| Crystal | Space group | Case | Functional | Density of states N(E) averaged over approximately EF ± 0.2 eV [states/eV per atom] |
|---|---|---|---|---|
| Hf4C3 | R-3m | (10-11) surface, 8.5 Å film | DFT (r2SCAN) | 0.633 |